* trigonal SrAg2Te2 (P-3m1): DFT-PBEsol (remark: doubtful: the cell is unstable against strain in DFT) elastic constant C11 70.52 GPa, elastic constant C12 39.33 GPa, elastic constant C13 34.23 GPa, elastic constant C33 68.29 GPa, elastic constant C44 -19.69 GPa
* rhombohedral K2Na2HgAs2 (R-3m): PET-MAD-S 1.6 (machine-learned potential) elastic constant C11 30.80 GPa, elastic constant C12 8.47 GPa, elastic constant C13 10.41 GPa, elastic constant C33 41.25 GPa, elastic constant C44 0.18 GPa
* tetragonal Zr4CoGa (P4/mcc): PET-OMat-S (machine-learned potential) elastic constant C11 153.8 GPa, elastic constant C12 87.31 GPa, elastic constant C13 64.64 GPa, elastic constant C33 142.4 GPa, elastic constant C44 41.27 GPa
* tetragonal Zr2FeSi2 (P4/mbm): DFT-PBEsol (remark: doubtful: the cell is unstable against strain in DFT) elastic constant C11 -12.20 GPa, elastic constant C12 401.2 GPa, elastic constant C13 121.7 GPa, elastic constant C33 276.2 GPa, elastic constant C44 128.1 GPa
* tetragonal Zr4CuGa (P4/mcc): PET-OMat-S (machine-learned potential) elastic constant C11 127.6 GPa, elastic constant C12 75.65 GPa, elastic constant C13 84.13 GPa, elastic constant C33 125.7 GPa, elastic constant C44 33.84 GPa, maximum zone-centre vibrational frequency of the computational cell 238.7 cm^-1
* hexagonal MgCd3B8 (P6/mmm): SevenNet-0 (machine-learned potential) elastic constant C11 341.9 GPa, elastic constant C12 155.8 GPa, elastic constant C13 84.71 GPa, elastic constant C33 184.0 GPa, elastic constant C44 -0.68 GPa, maximum zone-centre vibrational frequency of the computational cell 799.2 cm^-1
* tetragonal Sc2CoSi2 (P4/mbm): DFT-PBEsol (remark: doubtful: the cell is unstable against strain in DFT) elastic constant C11 -1199 GPa, elastic constant C12 1521 GPa, elastic constant C13 81.39 GPa, elastic constant C33 235.3 GPa, elastic constant C44 97.52 GPa
* La2NTe (P4/nmm): MACE-MPA-0 (machine-learned potential) elastic constant C11 67.29 GPa, elastic constant C12 72.83 GPa, elastic constant C13 9.80 GPa, elastic constant C33 99.97 GPa, elastic constant C44 15.02 GPa